compound & space group & functional & result \\
\hline
Sc4NS & C2/m & HSE06 & density of states within about 0.4 eV of the Fermi level 0.443 states/eV per atom \\
HfPt3S8 & C2/m & MACE-MPA-0+D3(BJ) (machine-learned potential) & formation energy -0.66 eV/atom \\